DFT results

With PET-MAD, harmonic (on a structure that the potential relaxed and DFT didn't), we obtain for monoclinic Te11Cl2 in C2, No. 5 a lowest Γ-point optical phonon frequency from a machine-learned potential (negative if imaginary) of 17 cm⁻¹, a maximum phonon frequency at Γ from a machine-learned interatomic potential (no NAC) of 295 cm⁻¹, a lowest vibrational wavenumber among modes that double the unit cell (machine-learned force field, negative when imaginary) of 6 cm⁻¹, a most negative phonon frequency (MLIP, 0 if no imaginary modes) of 0 cm⁻¹, a MLIP maximum phonon frequency of 295 cm⁻¹ and a first moment of the normalised phonon DOS from a machine-learned potential of 96 cm⁻¹. With PET-MAD, harmonic (on a structure that the potential relaxed and DFT didn't), we obtain for monoclinic LuCuTe2 in P2/m, No. 10 a lowest Γ-point optical phonon frequency from a machine-learned potential (negative if imaginary) of 47 cm⁻¹, a maximum phonon frequency at Γ from a machine-learned interatomic potential (no NAC) of 176 cm⁻¹, a lowest vibrational wavenumber among modes that double the unit cell (machine-learned force field, negative when imaginary) of 16 cm⁻¹, a most negative phonon frequency (MLIP, 0 if no imaginary modes) of 0 cm⁻¹, a MLIP maximum phonon frequency of 187 cm⁻¹ and a first moment of the normalised phonon DOS from a machine-learned potential of 105 cm⁻¹. With a learned potential, harmonic, on a structure that the potential relaxed and DFT didn't, we obtain for monoclinic K2Tl8Se5 in C2, No. 5 a lowest Γ-point optical phonon frequency from a machine-learned potential (negative if imaginary) of 14 cm⁻¹, a maximum phonon frequency at Γ from a machine-learned interatomic potential (no NAC) of 155 cm⁻¹, a lowest vibrational wavenumber among modes that double the unit cell (machine-learned force field, negative when imaginary) of -13 cm⁻¹, a most negative phonon frequency (MLIP, 0 if no imaginary modes) of -13 cm⁻¹ and a MLIP maximum phonon frequency of 162 cm⁻¹. With PET-MAD, harmonic (on a structure that the potential relaxed and DFT didn't), we obtain for tetragonal ZrCo2Si2 in I4/mmm, No. 139 a lowest Γ-point optical phonon frequency from a machine-learned potential (negative if imaginary) of 169 cm⁻¹, a maximum phonon frequency at Γ from a machine-learned interatomic potential (no NAC) of 507 cm⁻¹, a lowest vibrational wavenumber among modes that double the unit cell (machine-learned force field, negative when imaginary) of 120 cm⁻¹, a most negative phonon frequency (MLIP, 0 if no imaginary modes) of 0 cm⁻¹, a MLIP maximum phonon frequency of 507 cm⁻¹ and a first moment of the normalised phonon DOS from a machine-learned potential of 278 cm⁻¹. Calculations on rhombohedral NaCoF3 in R3, No. 146 with a learned potential, harmonic, on a structure that the potential relaxed and DFT didn't yield a lowest Γ-point optical phonon frequency from a machine-learned potential (negative if imaginary) of 27 cm⁻¹, a maximum phonon frequency at Γ from a machine-learned interatomic potential (no NAC) of 505 cm⁻¹, a lowest vibrational wavenumber among modes that double the unit cell (machine-learned force field, negative when imaginary) of 29 cm⁻¹, a most negative phonon frequency (MLIP, 0 if no imaginary modes) of 0 cm⁻¹, a MLIP maximum phonon frequency of 540 cm⁻¹ and a first moment of the normalised phonon DOS from a machine-learned potential of 240 cm⁻¹. With PET-MAD, harmonic (on a structure that the potential relaxed and DFT didn't), we obtain for triclinic LiSb3F10 in P1, No. 1 a lowest Γ-point optical phonon frequency from a machine-learned potential (negative if imaginary) of 34 cm⁻¹, a maximum phonon frequency at Γ from a machine-learned interatomic potential (no NAC) of 587 cm⁻¹, a lowest vibrational wavenumber among modes that double the unit cell (machine-learned force field, negative when imaginary) of 20 cm⁻¹ and a MLIP maximum phonon frequency of 614 cm⁻¹. Calculations on triclinic (SOCl2)2(Cl2) in P-1, No. 2 with PET-MAD, harmonic (on a structure that the potential relaxed and DFT didn't) yield a lowest Γ-point optical phonon frequency from a machine-learned potential (negative if imaginary) of 27 cm⁻¹, a maximum phonon frequency at Γ from a machine-learned interatomic potential (no NAC) of 1215 cm⁻¹, a lowest vibrational wavenumber among modes that double the unit cell (machine-learned force field, negative when imaginary) of -2 cm⁻¹ and a MLIP maximum phonon frequency of 1217 cm⁻¹. Calculations on monoclinic Na2AgI4 in Cm, No. 8 with PET-MAD, harmonic, on a structure that the potential relaxed and DFT didn't yield a lowest Γ-point optical phonon frequency from a machine-learned potential (negative if imaginary) of 12 cm⁻¹, a maximum phonon frequency at Γ from a machine-learned interatomic potential (no NAC) of 185 cm⁻¹, a lowest vibrational wavenumber among modes that double the unit cell (machine-learned force field, negative when imaginary) of 6 cm⁻¹, a most negative phonon frequency (MLIP, 0 if no imaginary modes) of 0 cm⁻¹, a MLIP maximum phonon frequency of 186 cm⁻¹ and a first moment of the normalised phonon DOS from a machine-learned potential of 82 cm⁻¹. Calculations on monoclinic Na2CdGeSe4 in Pc, No. 7 with a learned potential, harmonic, on a structure that the potential relaxed and DFT didn't yield a lowest Γ-point optical phonon frequency from a machine-learned potential (negative if imaginary) of 34 cm⁻¹, a maximum phonon frequency at Γ from a machine-learned interatomic potential (no NAC) of 303 cm⁻¹, a lowest vibrational wavenumber among modes that double the unit cell (machine-learned force field, negative when imaginary) of -20 cm⁻¹, a most negative phonon frequency (MLIP, 0 if no imaginary modes) of -20 cm⁻¹ and a MLIP maximum phonon frequency of 313 cm⁻¹. With a learned potential, harmonic, on a structure that the potential relaxed and DFT didn't, we obtain for orthorhombic KMnVO4 in Pca21, No. 29 a lowest Γ-point optical phonon frequency from a machine-learned potential (negative if imaginary) of 28 cm⁻¹, a maximum phonon frequency at Γ from a machine-learned interatomic potential (no NAC) of 910 cm⁻¹, a lowest vibrational wavenumber among modes that double the unit cell (machine-learned force field, negative when imaginary) of 21 cm⁻¹, a most negative phonon frequency (MLIP, 0 if no imaginary modes) of 0 cm⁻¹, a MLIP maximum phonon frequency of 920 cm⁻¹ and a first moment of the normalised phonon DOS from a machine-learned potential of 339 cm⁻¹. Calculations on monoclinic iron tetrapolyvanadate in P2/m, No. 10 with PET-OMat, harmonic, on a structure that the potential relaxed and DFT didn't yield a lowest Γ-point optical phonon frequency from a machine-learned potential (negative if imaginary) of -35 cm⁻¹, a maximum phonon frequency at Γ from a machine-learned interatomic potential (no NAC) of 994 cm⁻¹, a lowest vibrational wavenumber among modes that double the unit cell (machine-learned force field, negative when imaginary) of -39 cm⁻¹, a most negative phonon frequency (MLIP, 0 if no imaginary modes) of -39 cm⁻¹ and a MLIP maximum phonon frequency of 1037 cm⁻¹. With a learned potential, harmonic, on a structure that the potential relaxed and DFT didn't, we obtain for trigonal NaTe3 in P-3c1, No. 165 a lowest Γ-point optical phonon frequency from a machine-learned potential (negative if imaginary) of -15 cm⁻¹, a maximum phonon frequency at Γ from a machine-learned interatomic potential (no NAC) of 172 cm⁻¹, a lowest vibrational wavenumber among modes that double the unit cell (machine-learned force field, negative when imaginary) of 14 cm⁻¹, a most negative phonon frequency (MLIP, 0 if no imaginary modes) of -15 cm⁻¹ and a MLIP maximum phonon frequency of 176 cm⁻¹. Calculations on monoclinic KScBr4 in P2/c, No. 13 with PET-MAD, harmonic (on a structure that the potential relaxed and DFT didn't) yield a lowest Γ-point optical phonon frequency from a machine-learned potential (negative if imaginary) of 11 cm⁻¹, a maximum phonon frequency at Γ from a machine-learned interatomic potential (no NAC) of 279 cm⁻¹, a lowest vibrational wavenumber among modes that double the unit cell (machine-learned force field, negative when imaginary) of -5 cm⁻¹ and a MLIP maximum phonon frequency of 308 cm⁻¹. Calculations on Cu3SbS3 in R-3 with a learned potential, harmonic, on a structure that the potential relaxed and DFT didn't yield a lowest Γ-point optical phonon frequency from a machine-learned potential (negative if imaginary) of 41 cm⁻¹, a maximum phonon frequency at Γ from a machine-learned interatomic potential (no NAC) of 355 cm⁻¹, a lowest vibrational wavenumber among modes that double the unit cell (machine-learned force field, negative when imaginary) of 10 cm⁻¹, a most negative phonon frequency (MLIP, 0 if no imaginary modes) of 0 cm⁻¹, a MLIP maximum phonon frequency of 363 cm⁻¹ and a first moment of the normalised phonon DOS from a machine-learned potential of 174 cm⁻¹. With PET-MAD, harmonic (on a structure that the potential relaxed and DFT didn't), we obtain for triclinic LiCaC2N in P1, No. 1 a lowest Γ-point optical phonon frequency from a machine-learned potential (negative if imaginary) of 131 cm⁻¹, a maximum phonon frequency at Γ from a machine-learned interatomic potential (no NAC) of 1908 cm⁻¹, a lowest vibrational wavenumber among modes that double the unit cell (machine-learned force field, negative when imaginary) of 30 cm⁻¹, a most negative phonon frequency (MLIP, 0 if no imaginary modes) of 0 cm⁻¹, a MLIP maximum phonon frequency of 1997 cm⁻¹ and a first moment of the normalised phonon DOS from a machine-learned potential of 485 cm⁻¹. Calculations on orthorhombic Pb2GaCl7 in Pmn21, No. 31 with a learned potential, harmonic, on a structure that the potential relaxed and DFT didn't yield a lowest Γ-point optical phonon frequency from a machine-learned potential (negative if imaginary) of 23 cm⁻¹, a maximum phonon frequency at Γ from a machine-learned interatomic potential (no NAC) of 396 cm⁻¹, a lowest vibrational wavenumber among modes that double the unit cell (machine-learned force field, negative when imaginary) of 16 cm⁻¹, a most negative phonon frequency (MLIP, 0 if no imaginary modes) of 0 cm⁻¹, a MLIP maximum phonon frequency of 401 cm⁻¹ and a first moment of the normalised phonon DOS from a machine-learned potential of 142 cm⁻¹. With a learned potential, harmonic, on a structure that the potential relaxed and DFT didn't, we obtain for orthorhombic Nd(OH)3·H2O in Pnma, No. 62 a lowest Γ-point optical phonon frequency from a machine-learned potential (negative if imaginary) of -100 cm⁻¹, a maximum phonon frequency at Γ from a machine-learned interatomic potential (no NAC) of 3839 cm⁻¹, a lowest vibrational wavenumber among modes that double the unit cell (machine-learned force field, negative when imaginary) of -99 cm⁻¹, a most negative phonon frequency (MLIP, 0 if no imaginary modes) of -100 cm⁻¹ and a MLIP maximum phonon frequency of 3839 cm⁻¹. Calculations on trigonal Tl3LuV2O8 in P-3m1, No. 164 with PET-MAD, harmonic (on a structure that the potential relaxed and DFT didn't) yield a lowest Γ-point optical phonon frequency from a machine-learned potential (negative if imaginary) of -17 cm⁻¹, a maximum phonon frequency at Γ from a machine-learned interatomic potential (no NAC) of 880 cm⁻¹, a lowest vibrational wavenumber among modes that double the unit cell (machine-learned force field, negative when imaginary) of -50 cm⁻¹, a most negative phonon frequency (MLIP, 0 if no imaginary modes) of -50 cm⁻¹ and a MLIP maximum phonon frequency of 947 cm⁻¹. With PET-MAD, harmonic, on a structure that the potential relaxed and DFT didn't, we obtain for monoclinic InSiI5 in C2/c, No. 15 a lowest Γ-point optical phonon frequency from a machine-learned potential (negative if imaginary) of 11 cm⁻¹, a maximum phonon frequency at Γ from a machine-learned interatomic potential (no NAC) of 503 cm⁻¹, a lowest vibrational wavenumber among modes that double the unit cell (machine-learned force field, negative when imaginary) of 6 cm⁻¹, a most negative phonon frequency (MLIP, 0 if no imaginary modes) of 0 cm⁻¹, a MLIP maximum phonon frequency of 503 cm⁻¹ and a first moment of the normalised phonon DOS from a machine-learned potential of 109 cm⁻¹. Calculations on tetragonal TlCuS in P4/nmm, No. 129 (element: Cu) with a learned potential, harmonic, on a structure that the potential relaxed and DFT didn't yield a lowest Γ-point optical phonon frequency from a machine-learned potential (negative if imaginary) of 36 cm⁻¹, a maximum phonon frequency at Γ from a machine-learned interatomic potential (no NAC) of 270 cm⁻¹, a lowest vibrational wavenumber among modes that double the unit cell (machine-learned force field, negative when imaginary) of 20 cm⁻¹, a most negative phonon frequency (MLIP, 0 if no imaginary modes) of 0 cm⁻¹, a MLIP maximum phonon frequency of 271 cm⁻¹ and a first moment of the normalised phonon DOS from a machine-learned potential of 116 cm⁻¹. Calculations on rhombohedral Lu2Fe17 in R-3m, No. 166 with PET-OMat, harmonic, on a structure that the potential relaxed and DFT didn't yield a lowest Γ-point optical phonon frequency from a machine-learned potential (negative if imaginary) of 76 cm⁻¹, a maximum phonon frequency at Γ from a machine-learned interatomic potential (no NAC) of 360 cm⁻¹, a lowest vibrational wavenumber among modes that double the unit cell (machine-learned force field, negative when imaginary) of 62 cm⁻¹, a most negative phonon frequency (MLIP, 0 if no imaginary modes) of 0 cm⁻¹, a MLIP maximum phonon frequency of 378 cm⁻¹ and a first moment of the normalised phonon DOS from a machine-learned potential of 188 cm⁻¹. With a learned potential, harmonic, on a structure that the potential relaxed and DFT didn't, we obtain for monoclinic K2FeO3 in C2/c, No. 15 (element: K) a lowest Γ-point optical phonon frequency from a machine-learned potential (negative if imaginary) of -19 cm⁻¹, a maximum phonon frequency at Γ from a machine-learned interatomic potential (no NAC) of 702 cm⁻¹, a lowest vibrational wavenumber among modes that double the unit cell (machine-learned force field, negative when imaginary) of -80 cm⁻¹, a most negative phonon frequency (MLIP, 0 if no imaginary modes) of -80 cm⁻¹ and a MLIP maximum phonon frequency of 707 cm⁻¹. Calculations on Mn5O8 in C2/m with a learned potential, harmonic, on a structure that the potential relaxed and DFT didn't yield a lowest Γ-point optical phonon frequency from a machine-learned potential (negative if imaginary) of 180 cm⁻¹, a maximum phonon frequency at Γ from a machine-learned interatomic potential (no NAC) of 668 cm⁻¹, a lowest vibrational wavenumber among modes that double the unit cell (machine-learned force field, negative when imaginary) of 62 cm⁻¹, a most negative phonon frequency (MLIP, 0 if no imaginary modes) of 0 cm⁻¹, a MLIP maximum phonon frequency of 689 cm⁻¹ and a first moment of the normalised phonon DOS from a machine-learned potential of 396 cm⁻¹. Calculations on orthorhombic Pb3HgS4 in Amm2, No. 38 with PET-MAD, harmonic (on a structure that the potential relaxed and DFT didn't) yield a lowest Γ-point optical phonon frequency from a machine-learned potential (negative if imaginary) of 13 cm⁻¹, a maximum phonon frequency at Γ from a machine-learned interatomic potential (no NAC) of 352 cm⁻¹, a lowest vibrational wavenumber among modes that double the unit cell (machine-learned force field, negative when imaginary) of 6 cm⁻¹ and a MLIP maximum phonon frequency of 352 cm⁻¹.